DFT results

ordered ScGa0.5Al0.5 (No. 51) | r2SCAN | volume 18.9 Å³ per atom
Ag3Sn (P-6m2) | r2SCAN | reflectance (450 nm) 77 % | reflectance (550 nm) 81 % | reflectance (633 nm) 83 % | reflectance (650 nm) 84 %
Fe5CoRh2 (No. 139) | r2SCAN | field gradient Vzz (Co) 0.22 ×10²¹ V/m² | field gradient's asymmetry (Co) 0.00 | quadrupole coupling size (Co) 2.22 MHz | highest NQR line (Co) 0.476 MHz | field gradient Vzz (Rh) 1.11 ×10²¹ V/m² | field gradient's asymmetry (Rh) 0.00
CaPdAlGe2 (No. 119) | r2SCAN | unscreened plasma energy of free electrons 4.48 eV | least unscreened plasma energy over polarisations 3.75 eV | lowest plasmon 14.81 eV | sunlight absorbed by an opaque piece 49 % | daylight through a 10 nm film 30 % | width of hyperbolic range 0.12 eV
Ca9In4 (No. 87) | r2SCAN (remark: metallic, and in good metals electrons carry most of the heat) | bulk over shear modulus 2.27 | longitudinal sound speed 3.77 km/s | transverse sound speed 1.99 km/s | mean sound speed 2.22 km/s | Debye temperature 206 K | minimum lattice thermal conductivity 0.42 W/(m K)
NiMn2Se4 (No. 227) | r2SCAN | field gradient's asymmetry (Se) 0.00
ordered Ba0.25Sr0.75BiO3 (No. 1) | r²SCAN+SOC | valence spin splitting 4 meV | conduction spin splitting 13 meV | conduction spin splitting coefficient α 0.42 eV Å
AuGe2SiP4 (No. 42) | r2SCAN | shear modulus 39.0 GPa | Young's modulus 100 GPa | Poisson ratio 0.29 | density 5.10 g/cm³ | hydrostatic bulk modulus 76.0 GPa | universal anisotropy index 0.65
CuRh2O6 (Pmn21) | r²SCAN shifted to the HSE06 gap | refractive index at 589 nm (along a) 2.10 | refractive index at 589 nm (along b) 3.17 | refractive index at 589 nm (along c) 3.06
Ca3WO6 (C2/m) | r2SCAN | mean electron mass 1.40 electron masses
La4Bi2Te (No. 122) | r²SCAN+rVV10 | colour CIELAB (L*) 61 | colour CIELAB (a*) -6 | colour CIELAB (b*) -5 | colour CIELAB (C*) 8
LaScRh (No. 129) | r2SCAN | volume 23.9 Å³ per atom